- Y₄CoGa₃W₄O₂₄ in P1: HSE calculated band gap 3.71 eV
- Au2In3Sn in P-4m2: r²SCAN density 9.83 g cm⁻³, formation energy ΔEcp relative to the most competing phases 2 meV per atom, crystal binding energy relative to isolated atoms 3.12 eV per atom, N(EF) 0.34 per eV per atom
- AgInTe₂ (silver indium ditelluride) in I4̄2d, temperature: 300: HSE lattice part of the thermal conductivity parallel to c at 300 K (Boltzmann transport theory, HSE06 hybrid DFT) 2.40 W/m·K; vs measured: thermal conductivity 0.8 W/(m K) (chalcopyrite, polycrystal, total thermal conductivity)
- LaFe₃IrSb₁₂ in R3̄, (134̄1) slab, nonmagnetic calculation: r²SCAN surface formation energy 1.17 J m⁻²
- ε-gallium monoselenide: r2SCAN+rVV10 density 5.04 g cm⁻³, formation energy ΔEcp relative to the most competing phases -90 meV per atom, crystal binding energy relative to isolated atoms 3.54 eV per atom; vs measured: GaSe (hexagonal, layered): density 5.03 g/cm³
- BeSiB2P4 in I-4, temperature: 300: r²SCAN r2SCAN Boltzmann-transport lattice thermal conductivity κl along the best-conducting direction at 300 K 171.34 W/m·K, lattice contribution to the thermal conductivity at 300 K (directional average, single isotope per element, r2SCAN + BTE) 172.53 W/m·K, 4ph scattering rate Γ_4ph normalised by the total rate for heat-carrying modes at 300 K (BTE with r2SCAN force constants) 3.0 %, phonon MFP at 50% of cumulative κL at 300 K from the Boltzmann transport equation with r2SCAN 489.6 nm, lattice thermal conductivity κa at 300 K from r2SCAN BTE calculations 171.34 W/m·K, lattice thermal conductivity along the b axis at 300 K (BTE, r2SCAN) 171.34 W/m·K
- anatase hafnium dioxide in I4₁/amd: PBE0 high-frequency dielectric constant 3.61, lowest zone-centre optical mode frequency 118 cm^-1, maximum phonon frequency ω_max at Γ (with NAC) 777 cm^-1; vs measured: HfO2 (phase not stated): electronic permittivity 4 (from refractive index squared)
- BiNbO₂(SeO₃)₂ in Aem2: HSE06, on the structure from r2SCAN+rVV10 ε∞ (HSE06) 4.41
- Cs₂Co₃CuAs₄ in C222: r²SCAN G-modulus 28 GPa, Young's modulus E 67 GPa
- La₃Al in Pm3̄m: r2SCAN+rVV10 density 6.06 g cm⁻³, crystal binding energy relative to isolated atoms 4.33 eV per atom, N(EF) 1.407 per eV per atom; vs measured: density 5.576 g/cm³ (cubic, X-ray density)
- Ga₃Al in Cm: r2SCAN, from the Fermi surface average plasma frequency 4.52 eV
- GaAl₃N₄ in P3m1: r2SCAN+rVV10 magnetic moment 0.00 μB per atom